Ti3Br2Cl4 (P1) by RPA@r2SCAN → TiCl₂–TiBr₂ mixing energy (R3m endmembers as reference) 2.193 meV atom⁻¹